Simulation summary

r²SCAN+rVV10 predicts that the band of the rock of CH3 bonded to C (mixed with the twist of CH2 bonded to C and Ir; the lower in wavenumber of 2 such; 2 modes per cell) at the reacting site before the step Et* + H* → C2H6 (earlier: C2H6 dissociates at a bond to H) on clean (111) surface of iridium (A_cell = 1.0 nm²) (remark: such values missed their lab check in r2SCAN+rVV10) has an intensity-weighted mean harmonic frequency of 944 cm⁻¹ and a harmonic frequency with H replaced by D of 702 cm⁻¹.

r²SCAN with a full core hole gives an O atom (of a hydroxyl; neighbours Ga at 1.88 Å (which has 4 O), In at 2.18 Å (6 O); H at 0.969 Å; 0.97 Å from the defect) at interstitial H (charge +1; as a hydroxyl; nearest metals Ga at 2.4 Å, In at 2.6 Å, Zn at 2.7 Å, Ga at 2.9 Å and Zn at 3.4 Å) in low-density non-crystalline InGaZnO4 (mass density 5.24 g/cm³) (remark: such values missed their lab check; a learned potential made the glass) an O K-edge onset energy relative to that of the same atom in the defect-free cell of 2.32 eV and an O K-edge XAS centroid shift vs. the same atom in the defect-free structure of 0.94 eV.

PBEsol on r²SCAN geometries gives a Fe_{i} center in W (space group Pm-3n) (remark: not checked against measurements) a Fe defect formation energy (reference: elemental bulk Fe) of 4.60 eV.

rev-vdW-DF2 predicts that the transition state for diffusion of F into the Ni/Si-terminated NiSi(010) surface (axes b < a < c, the most weakly bound atom of an adsorbed layer of 5.2 F atoms/nm² (3 per cell), with the others left on the surface, between its most stable site up to 2.15 Å deep and that 2.15 to 4.3 Å deep) (remark: a whole plane shifted sideways, so it may depend on the slab's size) has a perpendicular height of fluorine measured from the outermost atoms of the clean surface of -2.20 Å, a nearest-neighbor F–Si distance of 1.68 Å, a nearest-neighbor F–Ni distance of 2.09 Å, a d(F–F) to the nearest other atom of the adlayer of 4.32 Å and a Bader charge of the fluorine atom of -0.92 e.

hybrid DFT (HSE06) predicts that C on O's site next to Nb on Hf's site in monoclinic HfO2 (space group P21/c) (charge 0, spin 1/2, on the O site with 4 Hf at a mean 2.20 Å, about C1 symmetry, nucleus: Hf with 6 O at 2.03 to 2.25 Å and 1 C at 2.37 Å, 2.37 Å from the atom with the most spin) (remark: hardly checked against measurements for such a metal; this charge is never the stable one; the isotropic part lacks core polarization) has a ¹⁷⁷Hf isotropic hyperfine parameter a_iso of 73.6 MHz and a ¹⁷⁷Hf dipolar HFC A_dip (A∥ = A_iso + 2A_dip) of 11.9 MHz.

DFT (r2SCAN) gives NiSi2 (space group Fm-3m) (C1 (fluorite) structure, fully relaxed tensile deformation in the [100] direction) (remark: past the first instability in r2SCAN) a transverse strain perpendicular to the loading direction and to [010] at 70% tensile strain of -11.3 %.

DFT (LDA) predicts that Tm-doped polar orthorhombic Hf0.5Zr0.5O2 (Pca2₁) with Tm on 12.5% of cation sites and charge-compensating vacancies on 3.12% of O sites (fully relaxed Hf14Zr14Tm4O62 supercell, one special quasi-random structure) (remark: not checked against measurements; 4f levels left out) has a calculated band gap (counting any defect levels) of 3.74 eV.

B3LYP-D4/C-PCM gives intermediate, oxidation of Si-Si in SiH2(SiH3)-SiH3 by H2O2 (aq), cluster model of Si (4 further explicit waters, etchant at 1 mol/L, multistep oxidation; at this point: with the bond whole) a Si-Si bond distance (bond to the leaving group) of 2.362 Å.

hybrid DFT (HSE06) predicts that Pt on As's site in monoclinic As2Se3 (space group P21/c) (on the 4e site with 3 Se neighbours at a mean 2.42 Å, with the pure elements as reservoirs) (remark: a hybrid suits this metal reservoir poorly; not checked against measurements) has a defect formation enthalpy with the Fermi energy at midgap of 0.74 eV, a lowest-formation-energy charge state at midgap of 0.00 e, a formation energy at the VBM for charge state +1 of 0.19 eV, a formation energy at the VBM for charge state 0 of 0.74 eV, a formation energy at the VBM for charge state -1 of 1.98 eV and a formation energy at the VBM for charge state -2 of 3.61 eV.

HSE06 (relaxed in HSE06) predicts that interstitial H in amorphous SnO2 (Fermi level at the conduction band minimum, against ½H2) (remark: a learned potential made the glass; the activation energy is too high, to judge by measurements on In-Ga-Zn oxides) has a std. dev. over samples of the combined lowest formation energy and long-range migration barrier, charge +1 of 0.14 eV.

DFT (r2SCAN) predicts that the B-N pair (interstitial B and interstitial N) in Ru (space group P63/mmc) (96-site supercell, 4.30 Å apart, sharing no host neighbours, B beside 6 Ru, N beside 6 Ru) (remark: not checked against measurements; may not be converged with the cell's size; may not be converged with the k-mesh) has a binding energy (positive for attraction) of 0.029 eV.

DFT (r2SCAN) predicts that an In atom (with a share of the trapped electrons; neighbours O at 2.12, 2.15 and 2.18 Å; nearest metal Zn at 2.76 Å; 1.23 Å from the defect) at an O vacancy (charge 0; the missing O was bonded to 2 In and 1 Zn; nearest metals In at 1.2 Å, In at 2.1 Å, Zn at 2.2 Å, Zn at 3.1 Å and In at 3.4 Å) in non-crystalline In-Zn oxide of metal composition In:Zn = 5:1 (remark: a learned potential made the glass) has a change in atomic-sphere s occupancy Δns (same atom, with the defect minus without) of 0.18.

HSE06 at r²SCAN's lattice predicts that the (Hf_{La} + H_{i}) complex in hexagonal La2O3 (space group P-3m1) (charge 0, at a 4-fold site of O, Cs symmetry, local vibrational mode: the 3rd highest of 5) has a harmonic wavenumber for a supercell of 70 lattice sites with single-k-point sampling of 835 cm⁻¹.

DFT (r2SCAN) predicts that migration of the chromium interstitial in V2N (space group P-31m) has a Bader charge of Cr in the lowest-energy configuration of -0.74 e, a μ(Cr) in the lowest-energy state of 0 μB, a relaxation volume in the lowest-energy state of 13.7 Å3 and a nearest chromium-vanadium separation in the lowest-energy state of 1.95 Å.

TASK predicts that an O monovacancy near the interface of Al2O3-capped, In-terminated InP(001) (4.6 Å into the amorphous Al2O3 from interface 1, the upper cation-terminated (001) face of InP against Al2O3, at a site bonded to 3 Al) (remark: one site in one model; a charge may be bound only by the small cell; a lower structure may be missing; the same calculation in HSE06 missed its lab check) has an effective electron correlation energy, U_eff, of the defect in charge state +1 of -0.37 eV.

LAK on r²SCAN geometries predicts that an In atom (bonded to 5 O at 2.03 to 2.31 Å) in non-crystalline In-Ga oxide of metal composition In:Ga = 2:1 (quenched, defect-free, sample ID 6) (remark: such values missed their lab check, which had only other elements; a learned potential made the glass) has a ¹¹⁵In NQCC (C_Q) of -309 MHz.

r²SCAN ΔSCF on r²SCAN+rVV10 geometries gives a surface Al atom (bonded to 5 O, and to O of the adsorbate; 3.4 Å below the adsorbate-free surface's top heavy atom) beside reacted OH (turned into H2O (with H from the slab, on Al)) on amorphous Al2O3 with 7.2 OH per nm² (coverage 0.90 per nm²) (remark: its lab check passed, but had no case like this; one small patch, and a learned potential made the glass; the surface is metastable, as it has a lower form; other products may be lower) an aluminum 2p3/2 core-electron binding energy shift (ΔCEBE) from the same level in the substrate of 0.03 eV, an Al 2p3/2 CLS in the initial-state approximation, relative to the substrate peak of -0.07 eV and a final-state relaxation term in BE(Al 2p3/2) − BE(substrate Al 2p3/2) of 0.10 eV.

HSE06 on r²SCAN geometries gives an O atom (bonded to 1 In and 2 Ga; 1.66 Å from the defect) at an O vacancy (charge +2; the missing O was bonded to 3 Ga; nearest metals Ga at 1.4 Å, Ga at 2.2 Å, Ga at 2.4 Å, Ga at 3.4 Å and Ga at 3.5 Å) in amorphous In-Ga oxide (In:Ga = 1:5) (remark: such values missed their lab check; a learned potential made the glass; the structure isn't a minimum in HSE06; includes a lasting rearrangement of the glass) a ¹⁷O quadrupole coupling C_Q (eQV_zz/h) of 6.60 MHz.

r²SCAN+rVV10 predicts that antipolar orthorhombic (Pbca) HfO2 co-doped with 3.12 cat.% Sc and 3.12 cat.% P (fully relaxed Hf30ScPO64 supercell, one special quasi-random structure) has a Sc effective coordination number of 6.8, a mean bond distance of Sc to its bonded neighbours of 2.160 Å, a Hf effective coordination number of 6.7, a mean bond distance of Hf to its bonded neighbours of 2.128 Å, a P effective coordination number of 4.0 and a mean bond distance of P to its bonded neighbours of 1.562 Å.

DFT (r2SCAN) predicts that the (Mo_{In} + O_{i}) complex in cubic In2O3 (charge 0, C1 symmetry, local vibrational mode: the highest of 6) has a proportion of the vibrational mode's kinetic energy localised on the oxygen of the defect of 0.61, a fraction of the mode's kinetic energy on one O atom 2.39 Å from the defect O atom of 0.17, a fraction of the mode's kinetic energy on one O atom 2.49 Å from the defect O atom of 0.06, a squared amplitude of the normalized mass-weighted eigenvector on a Mo atom 1.82 Å from the defect O of 0.05, a fraction of the mode's kinetic energy on one O atom 2.31 Å from the defect O atom of 0.03 and a fraction of the mode's kinetic energy on one O atom 2.65 Å from the defect O atom of 0.03.

HSE06 on r²SCAN geometries predicts that an O atom (bonded to 1 In and 2 Ga; 3.66 Å from the defect) at an O vacancy holding two H (charge 0; as two H on metals; the missing O was bonded to 1 In and 2 Ga; nearest metals In at 1.9 Å, Ga at 2.0 Å, Ga at 2.5 Å, Ga at 3.2 Å and Ga at 3.6 Å) in amorphous In-Ga-Zn oxide (In:Ga:Zn = 2:3:1) (remark: such values missed their lab check; a learned potential made the glass; includes a lasting rearrangement of the glass) has a ¹⁷O quadrupole coupling C_Q (eQV_zz/h) of 4.98 MHz.

r²SCAN on HSE06 geometries predicts that the (La_{Hf} + Si_{Hf}) complex in HfZrO4 (space group Pc) (polar orthorhombic phase, alternating Hf/Zr (001) layers, charge state 0, S = 1/2, approximately C1 symmetry) (remark: a lower, rearranged state exists) has a spin population summed over all Hf atoms of -0.01 electrons, a spin population summed over all La atoms of 0.01 electrons, a spin population summed over all O atoms of 1.01 electrons, a spin population summed over all Si atoms of 0.00 electrons and a spin population summed over all Zr atoms of -0.01 electrons.

RPBE on r²SCAN+rVV10 geometries gives a wurtzite-phase Al0.67Sc0.33N(0001) layer between two platinum (111) contacts held at the same potential (8 cation planes thick, ordered alloy with zigzag chains of the rarer cation, fcc Pt strained to fit the film, single domain, with 1/3 F added for each outermost cation at its top interface, at the bottom electrode) (remark: the same calculation in r2SCAN+rVV10 missed its lab check; an interface reacted; includes any change in the interface's bonding) a Φn(P away from electrode) − Φn(P toward electrode) of -0.43 eV.

HSE06//r²SCAN+rVV10 predicts that Cl-adsorbed In0.5Ga0.5As(110) (θ = 5.5 Cl/nm², initially adsorbate-free surface) (A = 1.46 nm² per surface cell) (remark: a rebuilt layer, which a real surface needn't reach; r2SCAN+rVV10 missed its lab check on level shifts; the alloy is an ordered stand-in) has a valence band maximum of the slab relative to vacuum of -6.98 eV and a lowest unoccupied state of the slab, referenced to the vacuum level of -5.41 eV.